Au2ScY2 in P4/mbm, (100) surface, 11.9 Å thick film by hybrid DFT (HSE06) (remark: doubtful: it includes the strain energy of another functional's geometry) -> γ_surf 1.30 J/m²